Computed values

crystal, symmetry, case, method, computed band gap Eg [eV]
Y2NiGe3, P6/mmm, +1.5% biaxial strain in the (11-20) plane, r2SCAN, 0.00
Ti2Ir3CuSi4, "P-4m2, tetragonal", -, HSEsol, 0.00